(130)-oriented Al4Au3Th2Si2 surface in Cmmm
functional: r²SCAN
surface energy per unit area: 1.43 J/m2

Sr2Na2Si5O13 in P-1
functional: DD-r²SCANH with spin-orbit coupling
calculated E_gap: 8.43 eV

MoCdN2 in P6_3/mmc
functional: r²SCAN
bulk modulus B: 226 GPa

Mg6Ge2Si in Immm
functional: r²SCAN
modulus of elasticity in shear: 50 GPa
modulus of elasticity: 116 GPa

Li2WO4 (lithium tungstate) in Fd-3m, temperature: 300
functional: Boltzmann equation in r²SCAN+U
Tr(κph)/3 at room temperature from the phonon Boltzmann equation at the r2SCAN+U level: 1.93 W/(m K)
minimum over directions of the lattice thermal conductivity κl at room temperature from Boltzmann transport using r2SCAN with a Hubbard U correction: 1.93 W/(m K)
ratio of maximum to minimum directional lattice thermal conductivity at room temperature from the Boltzmann transport equation with r2SCAN+U: 1.00
average phonon linewidth-to-frequency ratio at room temperature from the Boltzmann transport equation with r2SCAN+U: 7.24 %
relative contribution of phonon coherences to the lattice thermal conductivity at room temperature (BTE, r2SCAN+U): 23.27 %

Sb2Se in P-3m1
functional: r²SCAN+D4
width of the energy window where the principal components of Re ε differ in sign: 0.00 eV
CIE 1976 a,b chroma: 2
CIE L*: 82
a* value: -1
b* color value (+ yellow, − blue): -2
flat-surface solar absorptance: 44 %

Y2CTe in R-3m, temperature: 300
functional: Boltzmann equation in the hybrid HSE06
remark: without scattering by electrons; metallic, and in good metals electrons carry most of the heat; the lattice part leaves out scattering by electrons, so may be too high
κl,avg (HSE06, T = 300 K): 5.9 W/(m K)
HSE06 Boltzmann-transport lattice thermal conductivity κl along the poorest-conducting direction at room temperature: 5.30 W/(m K)
ratio of largest to smallest principal lattice thermal conductivity at room temperature from the phonon Boltzmann equation at the HSE06 level: 1.35

Ga2Y4O in I4/mmm
functional: r²SCAN
average interband ε2 from 800 to 2500 nm: 31.1
⟨σ_abs⟩/V over the 700–1350 nm band for a small sphere in H₂O: 5.6 μm² per μm³
⟨σ_abs⟩/V over the 400–700 nm band for a small sphere in H₂O: 22.2 μm² per μm³

AuAsS in P21/m
functional: HSE06+D3
calculated minimum direct band gap: 0.93 eV
density: 7.88 g/cm³
energy relative to competing phases: 119 meV/atom

ZnHgTe2 in P-4m2
functional: r²SCAN's bands fitted to HSE06's (with spin-orbit coupling)
energy gap Eg of the band structure used, at the HSE06+SOC level: 0.67 eV

In5CsS8 in C2/m
functional: r²SCAN+rVV10
lattice contribution to the thermal conductivity at room temperature, maximized over direction (Boltzmann equation, r2SCAN functional): 1.31 W/(m K)

AgZn3InS5 in P1, temperature: 300, mass of: Ag, mass: 63.5
functional: Boltzmann equation in r²SCAN, with Ag's mass set to 63.5
orientation-averaged phonon thermal conductivity at room temperature from the Boltzmann transport equation using r²SCAN and a modified mass for one element: 5.98 W/(m K)
phonon thermal conductivity κph in the highest-κ direction at room temperature, from the Boltzmann equation with r2SCAN and a modified mass for one element: 6.57 W/(m K)
lowest directional κL at room temperature (r2SCAN, phonon BTE, mass of one element altered): 5.66 W/(m K)
lattice thermal conductivity anisotropy κ_max/κ_min at room temperature with one element's mass changed (BTE, r2SCAN): 1.16
isotopically pure average lattice thermal conductivity at room temperature (r2SCAN, BTE, one element's mass changed): 6.02 W/(m K)
r²SCAN BTE mode-averaged phonon linewidth normalized by frequency at room temperature with mass substitution on one element: 2.30 %